formula  system  functional  remark  energy per atom above the bulk-metal reference [eV]  per-atom atomization energy of the supported cluster, to free atoms and the bare surface [eV]
Re_3 cluster on monolayer MoS2  lowest form found, unreacted with the surface  r2SCAN+rVV10  this method missed its lab check; rests on an intact structure that is metastable against reacting with the surface  4.12  3.84